First-principles data

Compound, Space group, Case, Functional, Remark, Softest optical mode frequency at q = 0 (negative if unstable) [cm⁻¹]
ScCuOTe, "R3̄m, rhombohedral", -, SevenNet-0 (machine-learned potential), -, 60.34
In₂B₃P₂Sb₃, "R3m, rhombohedral", -, PET-MAD-S 1.6 (machine-learned potential), -, 20.32
ZrTiPd₂Si₂, "P4̄m2, tetragonal", -, GGA-PBEsol, -, 125.6
TaNbSe₅, "P4/nmm, tetragonal", -, GGA-PBEsol, -, -39.62
CaPt₄Ag, "F4̄3m, cubic", -, GGA-PBEsol, -, 58.83
Sc4Ag2CuAl, R-3m, -, SevenNet-0 (machine-learned potential), -, 54.83
C₅H₈F₄N₂O, "C2/c, monoclinic", -, rVV10, -, 45.30
Pb₅MgSe₃Te₃, "P3m1, trigonal", -, GFN1-xTB (tight binding), -, 25.68
Rh₂ZnCoBi₈, "I4/mmm, tetragonal", -, PET-OMat-S (machine-learned potential), -, 30.88
SiSn, P-3m1, -, GFN1-xTB (tight binding), -, 26.67
C₄H₁₂Br₄FeP, "F4̄3m, cubic", (001) in-plane biaxial strain of +1%, SevenNet-l3i5+D3(BJ) (machine-learned potential), -, 38.17
HfZrFe₄, "P3̄m1, trigonal", -, GGA-PBEsol, -, 83.08
TiIr4Ge3, I4/mmm, -, GGA-PBEsol, -, -90.52
YMnIn, C2/m, -, GGA-PBEsol, -, 71.40
Pd₈Al, "I4/mmm, tetragonal", -, MACE-MPA-0 (machine-learned potential), -, 91.86
HgZn₄S₂Te₃, "Cm, monoclinic", -, Stillinger-Weber (force field), -, 60.01
RuCo₃Ni₂, "Amm2, orthorhombic", -, SevenNet-0 (machine-learned potential), -, 73.47
Ca₃In₂O₆, "I4/mmm, tetragonal", -, MACE-MPA-0+D3(BJ) (machine-learned potential), -, -157.7
CaPt₂ZnGa, "P4/nmm, tetragonal", -, HSE, -, 48.30
Ga₃Al₅Sb₇As, "R3m, rhombohedral", -, MACE-MPA-0 (machine-learned potential), -, 23.91
HgVF6, R-3, -, MACE-MPA-0 (machine-learned potential), -, 57.24
Ga₂Al₂As₃Sb, "P3m1, trigonal", -, GGA-PBEsol, -, 40.00
Ti₂Fe, "I4/mmm, tetragonal", -, EAM (force field), doubtful: it relaxed to a cell whose proportions differ from the given one's by over 8%, 212.5
Rb2AgCoCl6, P-3m1, -, r²SCAN, -, 49.43